First-principles data

With DFT (r2SCAN), we obtain for Cu2BeGeS4 [No. 82] a calculated least direct gap of 1.43 eV.
With r2SCAN+rVV10, we obtain for ordered InSe0.75S0.25 [No. 160] a density of 5.27 g/cm³, an energy above competing phases of 5 meV/atom and a cohesive energy of 3.38 eV/atom.
Calculations on YPt2In [P63/mmc] with DFT (r2SCAN) yield a volume of 20.2 Å³ per atom.
With DFT (r2SCAN), we obtain for the (101) surface of BaLaCuTe3 [No. 62] a surface energy of 0.38 J/m².
With r2SCANh, we obtain for BaYCuS3 [No. 63] a calculated band gap of 2.06 eV.
With DFT (r2SCAN), we obtain for Er2Ti2O5S2 [I4/mmm] a lattice thermal conductivity along a at 300 K by the Boltzmann equation in r2SCAN of 7.64 W/(m K), a lattice thermal conductivity along b at 300 K by the Boltzmann equation in r2SCAN of 7.64 W/(m K), a lattice thermal conductivity along c at 300 K by the Boltzmann equation in r2SCAN of 3.51 W/(m K), a free path beyond which half of the heat is carried at 300 K by the Boltzmann equation in r2SCAN of 29.4 nm, a mean lattice thermal conductivity with one isotope of each element at 300 K by the Boltzmann equation in r2SCAN of 6.29 W/(m K) and a share of the heat-carrying phonons' scattering that is by four-phonon collisions at 300 K by the Boltzmann equation in r2SCAN of 5.6 %.
Calculations on HfBi [No. 63] with Meep, on r2SCAN yield a wire-grid extinction ratio at 365 nm of 37.9 dB and a wire-grid transmittance at 365 nm of 64 %.
Calculations on MnNi6As [No. 123] with Meep, on r2SCAN yield a wire-grid extinction ratio at 193 nm of 17.6 dB and a wire-grid transmittance at 193 nm of 28 %.
Calculations on Hf4GaN2 [Cmcm] (gap: HSE06, wavelength: 365, period: 40, width: 12, height: 150) with r2SCAN, with independent particles yield a film's refractive index n at 365 nm of 2.51 and a film's extinction coefficient k at 365 nm of 2.39.
With Meep, on r2SCAN, we obtain for Sc3ZnO [Pm-3m] a wire-grid extinction ratio at 193 nm of 7.2 dB and a wire-grid transmittance at 193 nm of 23 %.
Calculations on Al2GeTe [No. 122] with DFT (r2SCAN) yield a density of 3.95 g/cm³, an energy above competing phases of -5 meV/atom and a cohesive energy of 3.60 eV/atom.
With DFT (r2SCAN), we obtain for paolovite (Pd2Sn) a magnetic moment of 0.00 μB per atom.
Calculations on the (20-21) surface of Er2Rh12Ge7 [No. 174] with DFT (r2SCAN) yield a surface energy of 1.75 J/m².
Calculations on Fe2Co3Si [No. 164] with Meep, on r2SCAN yield a contrast of the mask's dense lines of 97.7 % and a mask's difference in best focus between two pitches of 5.6 nm.
Calculations on OsSbTe [No. 14] with DFT (r2SCAN) yield a shear modulus of 90 GPa and a Young's modulus of 220 GPa.
With DFT (r2SCAN), we obtain for Th3Cd2C [Cmmm] a magnetic moment of 0.00 μB per atom.